Computed values

## Co₆NiRuSi₁₆ (Fm-3m, #225)
DFT (PBE) results
remark: doubtful: it includes the strain energy of another functional's geometry
formation energy referenced to the Pm-3m phases of Co₃NiSi₈ and Co₃RuSi₈: 1.237 meV per atom